HSE06 hybrid DFT predicts that the calcium zirconate(010) surface [Cmcm, #63] (5.2 Å film) has a γ_surf of 1.7 J/m2. r2SCAN meta-GGA gives the (010) surface of Sr2Zn3O5 [Immm] (8.4 Å film) a γ_surf of 0.8 J/m2. r2SCAN meta-GGA predicts that the (010) surface of Y6AsSe5 [C2/m] (6.0 Å film) has a γ_surf of 0.9 J/m2. r2SCAN meta-GGA gives the TaIrNiZn(100) surface [I-4m2, #119] (5.8 Å film) a γ_surf of 2.6 J/m2. r2SCAN+rVV10 gives the RbK3Na2As2(11-20) surface [P3m1, #156] (8.0 Å film) a γ_surf of 0.4 J/m2. r2SCAN meta-GGA predicts that the Ag2PdCoF6(110) surface [P-1, #2] (6.4 Å film) has a γ_surf of 0.7 J/m2. PET-MAD-S 1.6 (machine-learned potential) gives the Mg2Pd3Sn(11-20) surface [P-3m1, #164] (11.3 Å film) a γ_surf of 1.1 J/m2. DFT (PBEsol) gives the FeRh2Al3(101) surface [P4/mmm, #123] (8.3 Å film) a γ_surf of 2.8 J/m2.